Computed values

* regular Ge-Ge bond site near the interface in model 2 of the GeO2/Ge(001) stack, 0.0 Å into the Ge from interface 1, total charge 0, reaction: Ge-Ge + HF → Ge-F + H-Ge: RPBE (remark: one path at one site in one model; may include a change elsewhere in the stack; the products have a lower arrangement; not checked against measurements) final-state energy relative to the isolated neutral site and gas-phase HF 1.04 eV
* O vacancy close to the interface of a HfO2/SiO2 gate stack on Si0.75Ge0.25(001) biaxially strained to match Si, 0.7 Å into the amorphous SiO2 from interface 1, the upper (001) face of Si0.75Ge0.25 against SiO2, total charge 0, reaction: Si-Si + HF → Si-F + H-Si: DFT-HSE06 (remark: one path at one site in one model; the products have a lower arrangement; not checked against measurements) final-state energy relative to the isolated neutral site and gas-phase HF -1.71 eV